Simulation summary

When orthorhombic InS (010) on orthorhombic LaScO3 (111) is calculated with r2SCAN+rVV10, the work of separation is 1.18 J/m², the shortest distance across is 2.07 Å and the interface dipole is 2.82 eV.

We ran r2SCAN+rVV10 with HSE06 band edges on an orthorhombic TiGe2 (111) contact to orthorhombic GeSe (100) (remark: this method failed a lab check: a barrier's change between two metals on one substrate) and found that its electron barrier is 0.71 eV and its hole barrier is 0.62 eV.

When the tetragonal ZnP2 (001)/cubic Sc2O3 (100) interface is calculated with r2SCAN+rVV10 with HSE06 band edges, the valence offset (film less substrate) is 1.83 eV and the conduction offset (film less substrate) is -1.73 eV.

We ran r2SCAN+rVV10 on cubic Bi2Ru2O7 (111) on rhombohedral Bi2Te2Se (0001) (remark: this method failed a lab check: work of separation) and found that its work of separation is 0.46 J/m².

We ran r2SCAN+rVV10 with HSE06 band edges on Fm-3m TaN(100) on Pnma Tl2BeF4(001) (remark: this method failed a lab check: a barrier's change between two metals on one substrate) and found that its electron barrier is 1.09 eV and its hole barrier is 3.98 eV.

When a rhombohedral Ni3Se2 (10-11) contact to cubic ZnS (110) is calculated with r2SCAN+rVV10 with HSE06 band edges (remark: this method failed a lab check: a barrier's change between two metals on one substrate), the electron barrier is 1.40 eV and the hole barrier is 2.00 eV.

We ran r2SCAN+rVV10 on tetragonal InGaAs2 (100) [zincblende (110)] on cubic TiPtSn (100) and found that its work of separation is 1.44 J/m², its shortest distance across is 2.51 Å and its interface dipole is 0.37 eV.

When tetragonal LaCuOSe (101) on cubic BN (100) is calculated with r2SCAN+rVV10, the work of separation is 1.52 J/m², the shortest distance across is 1.39 Å and the interface dipole is -2.61 eV.